Computed values

Calculations on Mg5Ir6Si [Immm] with DFT-r2SCAN yield an unscreened plasma energy of the conduction electrons of 6.11 eV, a lowest unscreened intraband plasma energy over electric-field directions of 5.89 eV, a lowest volume plasmon energy Ep of 19.39 eV, a negative of the ratio of the real to the imaginary part of the permittivity at 633 nm of 0.05, a solar absorptance αs (opaque) of 34 % and a light transmittance τv of a 10 nm layer of 32 %.
Calculations on orthorhombic ordered ScTe0.25Se0.75 [Pmmm] with DFT-r2SCAN yield an unscreened plasma energy of the conduction electrons of 4.55 eV, a lowest unscreened intraband plasma energy over electric-field directions of 3.61 eV, a lowest volume plasmon energy Ep of 2.24 eV, an above-plasmon transparency window width of 0.00 eV, a negative of the ratio of the real to the imaginary part of the permittivity at 633 nm of 0.91 and a solar absorptance αs (opaque) of 44 %.
Calculations on monoclinic ScMgZn11 [C2/m] with DFT-r2SCAN yield an unscreened plasma energy of the conduction electrons of 5.34 eV, a lowest unscreened intraband plasma energy over electric-field directions of 4.62 eV, a lowest volume plasmon energy Ep of 12.48 eV, a negative of the ratio of the real to the imaginary part of the permittivity at 633 nm of 0.10, a solar absorptance αs (opaque) of 31 % and a light transmittance τv of a 10 nm layer of 10 %.
With DFT-r2SCAN, we obtain for HoCd [Pm-3m] an unscreened plasma energy of the conduction electrons of 4.43 eV, a lowest volume plasmon energy Ep of 12.49 eV, a solar absorptance αs (opaque) of 47 %, a light transmittance τv of a 10 nm layer of 30 % and an interband ε2 averaged over 800–2500 nm of 15.